First-principles data

Q: What does DFT (r2SCAN) give for a pair made of a Ca substitutional on Hf and interstitial H in monoclinic HfO2 (P21/c, monoclinic) (total magnetic moment 1 μB for q = +2 and 0 μB for q = +1) (remark: the same atoms are lower as another defect; one charge would lose its carrier to a band; the host also self-traps holes; such energies were too low in their lab check)?
A: The vertical photoionization energy (hole release from charge +2) is 0.87 eV.

Task: estimate the DFT (r2SCAN) result for a pair made of a Cl substitutional on C and interstitial F in 4H-SiC (P63mc, hexagonal) (C(h) site, total magnetization 0 μ_B (q = 0) and 1 μ_B (q = -1), metastable structure at q = 0) (remark: a lower electronic state was found; such energies were too low in their lab check).
Answer: vertical photoionization energy (electron release from charge -1) 0.64 eV and vertical emission energy if radiative (hole capture at charge -1) 1.97 eV

Q: What does HISS give for Pt on Al's site in α-Al2O3 (R-3c) (net spin 1 μB at charge -4 and 0 μB at charge -5) (remark: it has rearranged away from the named sites; one charge is never the lowest (negative U); the same atoms are lower as another defect; an unsure charge correction; such values missed their lab check)?
A: The vertical photoionization energy (electron release from charge -5) is 4.04 eV and the vertical emission energy if radiative (hole capture at charge -5) is 5.41 eV.